## Ba2SeS (R-3m), holes
r²SCAN+SOC results
Seebeck coefficient at 900 K and a carrier concentration of 1e+18 cm⁻³: 772 μV K⁻¹
Seebeck coefficient at 900 K and a carrier concentration of 1e+19 cm⁻³: 573 μV K⁻¹
Seebeck coefficient at 900 K and a carrier concentration of 1e+20 cm⁻³: 378 μV K⁻¹
Seebeck coefficient at 900 K and a carrier concentration of 1e+21 cm⁻³: 196 μV K⁻¹

## Cu2CdSiTeSe3 (Cm), holes
r²SCAN+SOC results
remark: The undoped crystal's own electrons and holes change the coefficient by 10 μV/K or more up to 10¹⁸ per cm³ at 600 K and up to 10¹⁹ at 900 K, and the second set's often at heavier doping and lower temperature too. Those values, of which some even have their sign reversed, hang on the gap, and on giving electrons and holes the same relaxation time. r2SCAN usually makes a gap too narrow. HSE06 gives these bands a gap of 1.28 eV
Seebeck coefficient at 900 K and a carrier concentration of 1e+18 cm⁻³: -20 μV K⁻¹
Seebeck coefficient at 900 K and a carrier concentration of 1e+19 cm⁻³: 499 μV K⁻¹
Seebeck coefficient at 900 K and a carrier concentration of 1e+20 cm⁻³: 340 μV K⁻¹
Seebeck coefficient at 900 K and a carrier concentration of 1e+21 cm⁻³: 170 μV K⁻¹

## AgAuP3 (C2/m), holes
HSE06+SOC results
Seebeck coefficient at 900 K and a carrier concentration of 1e+18 cm⁻³: 39 μV K⁻¹
Seebeck coefficient at 900 K and a carrier concentration of 1e+19 cm⁻³: 349 μV K⁻¹
Seebeck coefficient at 900 K and a carrier concentration of 1e+20 cm⁻³: 199 μV K⁻¹
Seebeck coefficient at 900 K and a carrier concentration of 1e+21 cm⁻³: 91 μV K⁻¹

## LaMoN3 (R3c), electrons
HSE06+SOC results
Seebeck coefficient at 900 K and a carrier concentration of 1e+18 cm⁻³: -776 μV K⁻¹
Seebeck coefficient at 900 K and a carrier concentration of 1e+19 cm⁻³: -578 μV K⁻¹
Seebeck coefficient at 900 K and a carrier concentration of 1e+20 cm⁻³: -381 μV K⁻¹
Seebeck coefficient at 900 K and a carrier concentration of 1e+21 cm⁻³: -194 μV K⁻¹

## HfZrGe2O8 (I-4m2), holes
HSE06+SOC results
Seebeck coefficient at 900 K and a carrier concentration of 1e+18 cm⁻³: 859 μV K⁻¹
Seebeck coefficient at 900 K and a carrier concentration of 1e+19 cm⁻³: 660 μV K⁻¹
Seebeck coefficient at 900 K and a carrier concentration of 1e+20 cm⁻³: 462 μV K⁻¹
Seebeck coefficient at 900 K and a carrier concentration of 1e+21 cm⁻³: 266 μV K⁻¹

## orthorhombic barium disilicide, holes
r²SCAN+SOC results
remark: The undoped crystal's own electrons and holes change the coefficient by 10 μV/K or more up to 10¹⁸ per cm³ at 900 K, and the second set's often at heavier doping and lower temperature too. Those values hang on the gap, and on giving electrons and holes the same relaxation time. r2SCAN usually makes a gap too narrow. HSE06 gives these bands a gap of 1.28 eV
Seebeck coefficient at 900 K and a carrier concentration of 1e+18 cm⁻³: 431 μV K⁻¹
Seebeck coefficient at 900 K and a carrier concentration of 1e+19 cm⁻³: 478 μV K⁻¹
Seebeck coefficient at 900 K and a carrier concentration of 1e+20 cm⁻³: 289 μV K⁻¹
Seebeck coefficient at 900 K and a carrier concentration of 1e+21 cm⁻³: 115 μV K⁻¹

## monoclinic lanthanum tantalate, electrons
HSE06+SOC results
Seebeck coefficient at 900 K and a carrier concentration of 1e+18 cm⁻³: -763 μV K⁻¹
Seebeck coefficient at 900 K and a carrier concentration of 1e+19 cm⁻³: -564 μV K⁻¹
Seebeck coefficient at 900 K and a carrier concentration of 1e+20 cm⁻³: -366 μV K⁻¹
Seebeck coefficient at 900 K and a carrier concentration of 1e+21 cm⁻³: -170 μV K⁻¹

## potassium tetrafluoropalladate(II) (C2/m), holes
HSE06+SOC results
remark: The holes are so heavy that they may hop rather than move in bands, which the calculation assumes
Seebeck coefficient at 900 K and a carrier concentration of 1e+18 cm⁻³: 849 μV K⁻¹
Seebeck coefficient at 900 K and a carrier concentration of 1e+19 cm⁻³: 650 μV K⁻¹
Seebeck coefficient at 900 K and a carrier concentration of 1e+20 cm⁻³: 452 μV K⁻¹
Seebeck coefficient at 900 K and a carrier concentration of 1e+21 cm⁻³: 251 μV K⁻¹

## γ-In2Se3 (P61), electrons
r²SCAN+SOC results
Seebeck coefficient at 900 K and a carrier concentration of 1e+18 cm⁻³: -411 μV K⁻¹
Seebeck coefficient at 900 K and a carrier concentration of 1e+19 cm⁻³: -223 μV K⁻¹
Seebeck coefficient at 900 K and a carrier concentration of 1e+20 cm⁻³: -91 μV K⁻¹

## calcium zinc oxysulfide (P6_3mc), holes
r²SCAN+SOC results
Seebeck coefficient at 900 K and a carrier concentration of 1e+18 cm⁻³: 723 μV K⁻¹
Seebeck coefficient at 900 K and a carrier concentration of 1e+19 cm⁻³: 525 μV K⁻¹
Seebeck coefficient at 900 K and a carrier concentration of 1e+20 cm⁻³: 329 μV K⁻¹
Seebeck coefficient at 900 K and a carrier concentration of 1e+21 cm⁻³: 154 μV K⁻¹

## monoclinic zinc metasilicate pyroxene, electrons
r²SCAN+SOC results
Seebeck coefficient at 900 K and a carrier concentration of 1e+18 cm⁻³: -528 μV K⁻¹
Seebeck coefficient at 900 K and a carrier concentration of 1e+19 cm⁻³: -331 μV K⁻¹
Seebeck coefficient at 900 K and a carrier concentration of 1e+20 cm⁻³: -150 μV K⁻¹

## gamma-zinc chloride, holes
HSE06+SOC results
Seebeck coefficient at 900 K and a carrier concentration of 1e+18 cm⁻³: 847 μV K⁻¹
Seebeck coefficient at 900 K and a carrier concentration of 1e+19 cm⁻³: 649 μV K⁻¹
Seebeck coefficient at 900 K and a carrier concentration of 1e+20 cm⁻³: 452 μV K⁻¹
Seebeck coefficient at 900 K and a carrier concentration of 1e+21 cm⁻³: 260 μV K⁻¹

## rock-salt holmium bismuthide, electrons
r²SCAN+SOC results
remark: The undoped crystal's own electrons and holes change the coefficient by 10 μV/K or more up to 10²¹ per cm³ at 300 K, up to 10²¹ at 600 K and up to 10²¹ at 900 K, and the second set's often at heavier doping and lower temperature too. Those values hang on the overlap, and on giving electrons and holes the same relaxation time. r2SCAN can close a real gap. In the DFT code and without spin-orbit coupling, HSE06 gives these bands no gap
Seebeck coefficient at 900 K and a carrier concentration of 1e+18 cm⁻³: -17 μV K⁻¹
Seebeck coefficient at 900 K and a carrier concentration of 1e+19 cm⁻³: -18 μV K⁻¹
Seebeck coefficient at 900 K and a carrier concentration of 1e+20 cm⁻³: -18 μV K⁻¹
Seebeck coefficient at 900 K and a carrier concentration of 1e+21 cm⁻³: -24 μV K⁻¹

## BaNb2O6 (Pmma), holes
HSE06+SOC results
Seebeck coefficient at 900 K and a carrier concentration of 1e+18 cm⁻³: 825 μV K⁻¹
Seebeck coefficient at 900 K and a carrier concentration of 1e+19 cm⁻³: 627 μV K⁻¹
Seebeck coefficient at 900 K and a carrier concentration of 1e+20 cm⁻³: 428 μV K⁻¹
Seebeck coefficient at 900 K and a carrier concentration of 1e+21 cm⁻³: 229 μV K⁻¹

## NH4NaPO3F·H2O (Pc), holes
r²SCAN+SOC results
remark: The holes are so heavy that they may hop rather than move in bands, which the calculation assumes
Seebeck coefficient at 900 K and a carrier concentration of 1e+18 cm⁻³: 823 μV K⁻¹
Seebeck coefficient at 900 K and a carrier concentration of 1e+19 cm⁻³: 625 μV K⁻¹
Seebeck coefficient at 900 K and a carrier concentration of 1e+20 cm⁻³: 426 μV K⁻¹
Seebeck coefficient at 900 K and a carrier concentration of 1e+21 cm⁻³: 223 μV K⁻¹

## Zr3WN6 (Cmc2_1), electrons
HSE06+SOC results
Seebeck coefficient at 900 K and a carrier concentration of 1e+18 cm⁻³: -717 μV K⁻¹
Seebeck coefficient at 900 K and a carrier concentration of 1e+19 cm⁻³: -519 μV K⁻¹
Seebeck coefficient at 900 K and a carrier concentration of 1e+20 cm⁻³: -323 μV K⁻¹
Seebeck coefficient at 900 K and a carrier concentration of 1e+21 cm⁻³: -144 μV K⁻¹

## L-Mg2NF, holes
r²SCAN+SOC results
Seebeck coefficient at 900 K and a carrier concentration of 1e+18 cm⁻³: 805 μV K⁻¹
Seebeck coefficient at 900 K and a carrier concentration of 1e+19 cm⁻³: 607 μV K⁻¹
Seebeck coefficient at 900 K and a carrier concentration of 1e+20 cm⁻³: 408 μV K⁻¹
Seebeck coefficient at 900 K and a carrier concentration of 1e+21 cm⁻³: 210 μV K⁻¹

## Ba2ZnBiP (P21/m), electrons
r²SCAN+SOC results
remark: The undoped crystal's own electrons and holes change the coefficient by 10 μV/K or more up to 10¹⁹ per cm³ at 600 K and up to 10²⁰ at 900 K, and the second set's often at heavier doping and lower temperature too. Those values, of which some even have their sign reversed, hang on the gap, and on giving electrons and holes the same relaxation time. r2SCAN usually makes a gap too narrow. HSE06 gives these bands a gap of 0.64 eV
Seebeck coefficient at 900 K and a carrier concentration of 1e+18 cm⁻³: 95 μV K⁻¹
Seebeck coefficient at 900 K and a carrier concentration of 1e+19 cm⁻³: -91 μV K⁻¹
Seebeck coefficient at 900 K and a carrier concentration of 1e+20 cm⁻³: -304 μV K⁻¹
Seebeck coefficient at 900 K and a carrier concentration of 1e+21 cm⁻³: -132 μV K⁻¹

## Ga2Se2S (Cc), electrons
r²SCAN+SOC results
Seebeck coefficient at 900 K and a carrier concentration of 1e+18 cm⁻³: -462 μV K⁻¹
Seebeck coefficient at 900 K and a carrier concentration of 1e+19 cm⁻³: -270 μV K⁻¹
Seebeck coefficient at 900 K and a carrier concentration of 1e+20 cm⁻³: -124 μV K⁻¹

## orthorhombic antiperovskite Ca3SiO (Pnma), holes
HSE06+SOC results
Seebeck coefficient at 900 K and a carrier concentration of 1e+18 cm⁻³: 296 μV K⁻¹
Seebeck coefficient at 900 K and a carrier concentration of 1e+19 cm⁻³: 372 μV K⁻¹
Seebeck coefficient at 900 K and a carrier concentration of 1e+20 cm⁻³: 194 μV K⁻¹
Seebeck coefficient at 900 K and a carrier concentration of 1e+21 cm⁻³: 68 μV K⁻¹

## RbAuI3 (C2/m), electrons
r²SCAN+SOC results
remark: The undoped crystal's own electrons and holes change the coefficient by 10 μV/K or more up to 10¹⁸ per cm³ at 600 K and up to 10¹⁹ at 900 K, and the second set's often at heavier doping and lower temperature too. Those values hang on the gap, and on giving electrons and holes the same relaxation time. r2SCAN usually makes a gap too narrow. HSE06 gives these bands a gap of 0.79 eV
Seebeck coefficient at 900 K and a carrier concentration of 1e+18 cm⁻³: -213 μV K⁻¹
Seebeck coefficient at 900 K and a carrier concentration of 1e+19 cm⁻³: -280 μV K⁻¹
Seebeck coefficient at 900 K and a carrier concentration of 1e+20 cm⁻³: -181 μV K⁻¹
Seebeck coefficient at 900 K and a carrier concentration of 1e+21 cm⁻³: -54 μV K⁻¹

## Ag6SiO4(SeO4) (I4_1/amd), electrons
r²SCAN+SOC results
remark: The undoped crystal's own electrons and holes change the coefficient by 10 μV/K or more up to 10¹⁹ per cm³ at 300 K, up to 10²⁰ at 600 K and up to 10²⁰ at 900 K, and the second set's often at heavier doping and lower temperature too. Those values hang on the gap, and on giving electrons and holes the same relaxation time. r2SCAN can close a real gap. HSE06 gives these bands a gap of 0.81 eV
Seebeck coefficient at 900 K and a carrier concentration of 1e+18 cm⁻³: -80 μV K⁻¹
Seebeck coefficient at 900 K and a carrier concentration of 1e+19 cm⁻³: -84 μV K⁻¹
Seebeck coefficient at 900 K and a carrier concentration of 1e+20 cm⁻³: -112 μV K⁻¹
Seebeck coefficient at 900 K and a carrier concentration of 1e+21 cm⁻³: -57 μV K⁻¹

## SrBi6O4(PO4)4 (P-1), electrons
HSE06+SOC results
Seebeck coefficient at 900 K and a carrier concentration of 1e+18 cm⁻³: -748 μV K⁻¹
Seebeck coefficient at 900 K and a carrier concentration of 1e+19 cm⁻³: -550 μV K⁻¹
Seebeck coefficient at 900 K and a carrier concentration of 1e+20 cm⁻³: -351 μV K⁻¹
Seebeck coefficient at 900 K and a carrier concentration of 1e+21 cm⁻³: -148 μV K⁻¹

## CdAlSbS (R3m), electrons
HSE06+SOC results
Seebeck coefficient at 900 K and a carrier concentration of 1e+18 cm⁻³: -416 μV K⁻¹
Seebeck coefficient at 900 K and a carrier concentration of 1e+19 cm⁻³: -234 μV K⁻¹
Seebeck coefficient at 900 K and a carrier concentration of 1e+20 cm⁻³: -87 μV K⁻¹

## BaSrHf2O6 (I-42m), electrons
HSE06+SOC results
Seebeck coefficient at 900 K and a carrier concentration of 1e+18 cm⁻³: -660 μV K⁻¹
Seebeck coefficient at 900 K and a carrier concentration of 1e+19 cm⁻³: -462 μV K⁻¹
Seebeck coefficient at 900 K and a carrier concentration of 1e+20 cm⁻³: -272 μV K⁻¹
Seebeck coefficient at 900 K and a carrier concentration of 1e+21 cm⁻³: -121 μV K⁻¹

## K3(B12H12)I (R-3m), holes
HSE06+SOC results
Seebeck coefficient at 900 K and a carrier concentration of 1e+18 cm⁻³: 772 μV K⁻¹
Seebeck coefficient at 900 K and a carrier concentration of 1e+19 cm⁻³: 574 μV K⁻¹
Seebeck coefficient at 900 K and a carrier concentration of 1e+20 cm⁻³: 375 μV K⁻¹
Seebeck coefficient at 900 K and a carrier concentration of 1e+21 cm⁻³: 173 μV K⁻¹

## RbNaLi6Si2O8 (C2/m), electrons
r²SCAN+SOC results
Seebeck coefficient at 900 K and a carrier concentration of 1e+18 cm⁻³: -557 μV K⁻¹
Seebeck coefficient at 900 K and a carrier concentration of 1e+19 cm⁻³: -360 μV K⁻¹
Seebeck coefficient at 900 K and a carrier concentration of 1e+20 cm⁻³: -175 μV K⁻¹

## Zr2TiNi4Sb4 (I-42m), electrons
HSE06+SOC results
Seebeck coefficient at 900 K and a carrier concentration of 1e+18 cm⁻³: -131 μV K⁻¹
Seebeck coefficient at 900 K and a carrier concentration of 1e+19 cm⁻³: -421 μV K⁻¹
Seebeck coefficient at 900 K and a carrier concentration of 1e+20 cm⁻³: -302 μV K⁻¹
Seebeck coefficient at 900 K and a carrier concentration of 1e+21 cm⁻³: -136 μV K⁻¹

## Ag2SnSe3 (Imm2), electrons
r²SCAN+SOC results
remark: The undoped crystal's own electrons and holes change the coefficient by 10 μV/K or more up to 10¹⁹ per cm³ at 300 K, up to 10²⁰ at 600 K and up to 10²⁰ at 900 K, and the second set's often at heavier doping and lower temperature too. Those values hang on the overlap, and on giving electrons and holes the same relaxation time. r2SCAN can close a real gap
Seebeck coefficient at 900 K and a carrier concentration of 1e+18 cm⁻³: -35 μV K⁻¹
Seebeck coefficient at 900 K and a carrier concentration of 1e+19 cm⁻³: -42 μV K⁻¹
Seebeck coefficient at 900 K and a carrier concentration of 1e+20 cm⁻³: -95 μV K⁻¹
Seebeck coefficient at 900 K and a carrier concentration of 1e+21 cm⁻³: -65 μV K⁻¹

## Ba3CaTi2O8 (P-3m1), electrons
r²SCAN+SOC results
Seebeck coefficient at 900 K and a carrier concentration of 1e+18 cm⁻³: -796 μV K⁻¹
Seebeck coefficient at 900 K and a carrier concentration of 1e+19 cm⁻³: -598 μV K⁻¹
Seebeck coefficient at 900 K and a carrier concentration of 1e+20 cm⁻³: -400 μV K⁻¹
Seebeck coefficient at 900 K and a carrier concentration of 1e+21 cm⁻³: -206 μV K⁻¹

## NiHg4 (Im-3m), holes
r²SCAN+SOC results
remark: The undoped crystal's own electrons and holes change the coefficient by 10 μV/K or more up to 10²¹ per cm³ at 300 K, up to 10²¹ at 600 K and up to 10²¹ at 900 K, and the second set's often at heavier doping and lower temperature too. Those values hang on the overlap, and on giving electrons and holes the same relaxation time
Seebeck coefficient at 900 K and a carrier concentration of 1e+18 cm⁻³: 5 μV K⁻¹
Seebeck coefficient at 900 K and a carrier concentration of 1e+19 cm⁻³: 5 μV K⁻¹
Seebeck coefficient at 900 K and a carrier concentration of 1e+20 cm⁻³: 5 μV K⁻¹
Seebeck coefficient at 900 K and a carrier concentration of 1e+21 cm⁻³: 4 μV K⁻¹

## Ag2HgGeTe3Se (Cm), electrons
HSE06+SOC results
Seebeck coefficient at 900 K and a carrier concentration of 1e+18 cm⁻³: -226 μV K⁻¹
Seebeck coefficient at 900 K and a carrier concentration of 1e+19 cm⁻³: -270 μV K⁻¹
Seebeck coefficient at 900 K and a carrier concentration of 1e+20 cm⁻³: -151 μV K⁻¹